Calculated properties

Formula & Symmetry & System & Method & Remark & Result & experiment \\
\hline
tetragonal Pt9Pd2Mn & P4/mmm, tetragonal & - & LDA (VWN) & - & D(E) averaged from about 0.4 eV below to about 0.4 eV above E_F 1.309 states/eV per atom; near-E_F spin polarization 12.03 %; maximum spin magnetic moment on a single atom 3.652 μ_B & - \\
Rh7Ag & Fm-3m & - & LDA & - & heat of formation 0.16 eV/atom & - \\
tetragonal HgK2SiSe4 & I-42m, tetragonal & - & TPSS & - & volume per atom 28.5 A^3/atom & - \\
tetragonal GaAg3Te4 & I-42m, tetragonal & - & PET-OMat-S (machine-learned potential) & - & lowest q = 0 optical phonon frequency ν_opt (minus sign if imaginary) 32.35 cm⁻¹ & - \\
CdMg2ZnTe4 & Pmm2 & - & HSE06 & - & heat of formation -0.81 eV/atom & - \\
rhombohedral Cd5S3SeTe & R3m, rhombohedral & at a pressure of 8 GPa & r2SCAN & - & volume per atom 20.4 A^3/atom & - \\
CaLiBi & P63/mmc & - & SevenNet-0 (machine-learned potential) & without LO-TO splitting & maximum zone-center phonon frequency (no LO-TO splitting) 324 cm⁻¹ & - \\
rhombohedral SnGa2I6 & R3, rhombohedral & - & HSE06+D3 & - & calculated lowest direct bandgap 2.673 eV & - \\
Ruddlesden–Popper Sr3V2O7 & I4/mmm & - & PBEsol & - & D(E) averaged from about 0.4 eV below to about 0.4 eV above E_F 0.302 states/eV per atom; near-E_F spin polarization 2.55 %; maximum spin magnetic moment on a single atom 0.070 μ_B & - \\
trigonal InBN2 & P3m1, trigonal & keeping the GaBN2 lattice & rMS-RPBEl & - & calculated band gap E_g 1.58 eV & - \\
GdVO4 & I41/amd & +1.5% uniaxial strain along [110] & PBEsol & doubtful & m_h* (harmonic average over directions) 5.473 m0 & - \\
tetragonal Zn2SiSe4 & I-42d, tetragonal & - & SevenNet-0 (machine-learned potential) & - & bulk modulus B_0 33 GPa & - \\
trigonal CaBa2S3 & P-3m1, trigonal & - & r2SCAN & - & calculated band gap E_g 2.50 eV & - \\
trigonal VTiHfTe6 & P3m1, trigonal & +0.8% isotropic strain within the (0001) plane & rev-vdW-DF2 & - & volume per atom 27.3 A^3/atom & - \\
hexagonal AgSrSb & P-6m2, hexagonal & - & PBEsol & - & bulk modulus B_0 50 GPa & - \\
monoclinic Ga4PAsSb2 & Cm, monoclinic & under +4.5% shear between [001] and [010] & PBEsol & - & calculated band gap E_g 0.00 eV & - \\
tetragonal InCuPb2O3S & P4/nmm, tetragonal & - & r2SCAN & - & threshold energy for strong absorption (10 per micrometer) 1.934 eV; reflectance R at λ = 589 nm 28.65 %; real refractive index (589 nm) 3.195; k at 589 nm 0.562; real refractive index (193 nm) 1.971; k at 193 nm 1.940 & - \\
L12 FePt3 & Pm-3m & - & r2SCAN & not the ground state & D(E) averaged from about 0.2 eV below to about 0.2 eV above E_F 0.753 states/eV per atom; mean Fermi speed 4.193 10⁵ m/s; near-E_F spin polarization -26.23 %; maximum spin magnetic moment on a single atom 3.512 μ_B & ordered moment = 3.3 μB (for Fe) \\
hexagonal PdCo7 & P-6m2, hexagonal & +1% isotropic strain within the (10-10) plane & PBEsol+DMFT & - & largest lasting magnetic moment of any d shell in the paramagnetic regime 0.933 μ_B; largest instantaneous d-shell magnetic moment 1.669 μ_B; m*/m_band 2.390 & - \\
monoclinic PdCoZr4P2 & Pm, monoclinic & - & PBEsol+DMFT & - & largest lasting magnetic moment of any d shell in the paramagnetic regime 0.125 μ_B; largest instantaneous d-shell magnetic moment 1.446 μ_B; m*/m_band 1.063 & - \\
rhombohedral WNb2HfC3 & R3m, rhombohedral & at a pressure of 6 GPa & r2SCAN & - & cell length a 3.125 Å; length of lattice vector c 30.30 Å; volumetric mass density 11.36 g cm⁻³; mean nearest-neighbour (NN) spacing 2.177 Å; shortest C–neighbor distance in the first coordination shell 2.100 Å; distance from carbon to the furthest atom in its first coordination sphere 2.281 Å & - \\
Ru4AuGa5 & P4/mmm & - & PET-MAD-S 1.6 (machine-learned potential) & - & lowest q = 0 optical phonon frequency ν_opt (minus sign if imaginary) 40.80 cm⁻¹ & - \\
tetragonal NbNaCs2OF5 & I4mm, tetragonal & - & PBEsol & - & D(E) averaged from about 0.2 eV below to about 0.2 eV above E_F 0.538 states/eV per atom & - \\
tetragonal Al2In4Sb3As3 & P-4m2, tetragonal & - & r2SCANh & - & calculated band gap E_g 0.68 eV & - \\